compound  method  remark  energy barrier of the proposed pathway from the isolated adsorbed reactants [eV]
conversion of AlF* + H* to Al* + HF* over the platinum (111) surface  rev-vdW-DF2  this method missed its lab check; no saddle, and the path may rise further; the top lies below the separated reactants or products  2.23
the reaction Ti(CH3)Cl3* + SiH3* → Ti(CH3)Cl2* + SiH3Cl* on Si/Ti-terminated Ti5Si3(0001)  RPBE//rev-vdW-DF2  the program warned about an electronic state; a lower minimum lies just before the saddle; no saddle was found on the path  1.21